Simulation summary

## 1T-vanadium ditelluride (P3̄m1, #164), two-dimensional (2D) nanosheet, 1 layer
r²SCAN+D3(BJ) results
ΔEf: -0.3 eV atom⁻¹